Computed values

| formula | system | functional | remark | result |
|---|---|---|---|---|
| OH-terminated m-HfO2(-111) (terminal OH: 2.3 nm⁻², bridging OH: 2.3 nm⁻²) | C atom (bonded to 2 H, C and Al; C-C 1.54 Å, C-Al 2.01 Å) of intact adsorbed AlEt3, adsorption density 0.76 nm⁻² | PBEsol ΔSCF on r2SCAN+rVV10 geometries | its lab check passed, but had no case like this; a bond of the surface opens | core-level C 1s binding energy (from the vacuum level of the adsorbate-free surface, calibrated to one measured line) 288.23 eV |
| α-cristobalite SiO2(101) with OSiMe3 and OH coverages of 2.4 and 2.4 nm⁻² | surface C atom (bonded to 3 H, and to O of the adsorbate; 1.3 Å below the adsorbate-free surface's top heavy atom) beside reacted O2 (turned into CH3O2 (with CH3 from the slab, on Si)), adsorption density 0.61 nm⁻² | r2SCAN ΔSCF on r2SCAN+rVV10 geometries | its lab check passed, but had no case like this; one of several forms of this termination; other products may be lower | core-level C 1s binding energy (from the vacuum level of the adsorbate-free surface, calibrated to one measured line) 291.47 eV |
| Ru(0001) (clean surface) | C atom (in C2H5; bonded to 3 H and C; one of 2 alike) of reacted GaEt3 (split into C2H5Ga (on Ru) and 2 × C2H5 (on Ru)), adsorption density 0.99 nm⁻² | PBEsol ΔSCF on r2SCAN+rVV10 geometries | its lab check passed, but had no case like this; other products may be lower | core-level C 1s binding energy (from the Fermi level, calibrated to one measured line) 284.63 eV |